Computed values

bond scission of adsorbed NHN that gives N₂* and H* on molybdenum (111); harmonic transition-state theory on rev-vdW-DF2 (remark: this method missed its lab check on barriers); log10(k1/s⁻¹), forward step, T = 200 °C 5.9; log10(k1/s⁻¹), forward step, T = 300 °C 7.2; log10(k1/s⁻¹), forward step, T = 400 °C 8.1; 300 °C reverse rate constant per site at unit coverages, log10(k/s⁻¹) 0.7
bond scission of adsorbed RuOF that gives RuF* and O* on ruthenium (0001); harmonic transition-state theory on rev-vdW-DF2 (remark: this method missed its lab check on barriers); log10(k1/s⁻¹), forward step, T = 200 °C 10.3; log10(k1/s⁻¹), forward step, T = 300 °C 10.7; log10(k1/s⁻¹), forward step, T = 400 °C 11.0; 300 °C reverse rate constant per site at unit coverages, log10(k/s⁻¹) 3.9